Compound, System, Theory, Remark, Result
"Mo (110), bare", "reaction AlCl3 → AlCl2* + Cl* at a full inhibitor layer of butanethiol (bound by BuSH → C4H9S* + ½ H2; 5.9 per nm²), less one molecule per cell,, 1.54 nm² periodic slab model", optB88-vdW//r²SCAN+rVV10, not checked against measurements, ΔE_rxn (separated reactants → adsorbed products) -1.64 eV
"Si0.5Ge0.5(100)-(2×1), with one H on each dimer atom", "reaction PH2(tBu) → PH2* + tBu* (opening one of the surface's Si-Ge bonds; PH2(tBu) = (tert-butyl)phosphine), 1.22 nm² cell", HSE06-D3(BJ)//r²SCAN+rVV10, not checked against measurements; one random arrangement of the alloy, "ΔE_rxn (separated reactants → adsorbed products, surface annealed) -0.38 eV"
amorphous HfO2 with 6.7 OH per nm², "reaction HfCl4 → HfCl3* + Cl* at a full inhibitor layer of pivalic acid (bound by tBuCOOH + OH* → C5H9O2* + H2O; 3.3 per nm²), less one molecule per cell,, 1.19 nm² cell", r²SCAN+rVV10, not checked against measurements; in the adsorbed product the ligand only bridges to the surface; one patch of a glass that a learned potential made, ΔE_rxn (separated reactants → adsorbed products) -2.03 eV
hydroxylated wurtzite ZnO(0001) (5.6 bridging OH/nm²), "reaction [C4H9S]* + HfCl4 → Cl* + [C4H9S]HfCl3 at a full inhibitor layer of butanethiol (bound by BuSH + OH* → C4H9S* + H2O; 5.5 per nm²), less one molecule per cell,, 1.44 nm² periodic slab model", r²SCAN+rVV10, not checked against measurements; other bonds change too; the polar slab has an unscreened field, ΔE_rxn (separated reactants → separated products) 1.27 eV
"amorphous MoO3 with 4.1 OH per nm² (a model of molybdenum's native oxide), carrying the product of Mo(cht)(CO)3 → Mo(cht)(CO)2* + CO", "reaction Mo(cht)(CO)2* + H2 → MoH(cht)(CO)2* + H* (with that H on an atom that held the fragment), 1.46 nm² periodic slab model", r²SCAN+rVV10, not checked against measurements; one patch of a glass that a learned potential made; the precursor's own reaction is doubtful; the reference surface relaxed to a lower form; the surface rearranged as it relaxed, ΔE_rxn (separated reactants → adsorbed products) -0.19 eV
"Ru (0001), bare", "reaction C4H11OSi* + H2 → SiMe3(OMe) + H* at a full inhibitor layer of methoxytrimethylsilane (bound by SiMe3(OMe) → SiC4H11O* + ½ H2; 2.5 per nm²), 1.57 nm² periodic slab model", rev-vdW-DF2//r²SCAN+rVV10, r2SCAN+rVV10 missed its lab check on layers' densities and losses; some of the layer's molecules broke further as it was packed, ΔE_rxn (separated reactants → adsorbed products) -0.60 eV; ΔE_rxn (separated reactants → separated products) 0.05 eV; ΔE_des (gaseous product) 0.64 eV
"AlN(0001), with NH2 on three in four of the top Al atoms and NH3 on the rest, carrying the product of N-H* + Ru(acac)2(CO)2 → N-Ru(acac)(CO)2* + Hacac", "reaction Ru(acac)(CO)2* + H2 → RuH(CO)2* + Hacac, 1.00 nm² periodic slab model", HSE06-D3(BJ)//r²SCAN+rVV10, not checked against measurements; the polar slab has an unscreened field; the precursor's own reaction is doubtful, ΔE_rxn (separated reactants → adsorbed products) -0.58 eV; ΔE_rxn (separated reactants → separated products) 0.21 eV; ΔE_des (gaseous product) 0.79 eV
bare TiN(100), "reaction Mo(cht)(CO)3 → C10H7MoO3* + H* (by C-H scission, on the surface's metal atoms; Mo(cht)(CO)3 = tricarbonyl(cycloheptatriene)molybdenum) at a full inhibitor layer of trimethoxy(propyl)silane (bound by Si(nPr)(OMe)3 → SiC5H13O2* + CH3O*; 1.7 per nm²), less one molecule per cell,, 1.78 nm² cell", optB88-vdW//r²SCAN+rVV10, not checked against measurements; its electronic state is in doubt, ΔE_rxn (separated reactants → adsorbed products) -1.23 eV